Simulation summary

Within DFT (r2SCAN), Al on Ga's site next to S on O's site in beta-Ga2O3 (space group C2/m) (remark: the host may rearrange around Al_Ga–S_O(+4); S_O(+4) may not be converged; the host may rearrange around S_O(+4)) is found to have a binding energy E_b (> 0 is attractive) for (Al_Ga–S_O)[+4] from Al_Ga[0] + S_O[+4] of -0.05 eV.